Q: What does r2SCAN+rVV10 give for the band of the O-H stretch of weakly hydrogen-bonded OH bonded to Si (the lower in wavenumber of 2 such; one mode per cell) at the reacting site before the step O-Hf(C5H5)2Cl* + H2O → O-Hf(C5H5)2(OH)* + HCl (earlier: HfCp2Cl2 binds at O-H and loses Cl as HCl) on α-cristobalite SiO2(101) surface with 4.9 single silanol groups per nm² (1.6 nm² cell) (remark: such values missed their lab check in r2SCAN+rVV10)?
A: The harmonic vibrational wavenumber ν̃ is 3674 cm^-1 and the harmonic frequency with H replaced by D is 2677 cm^-1.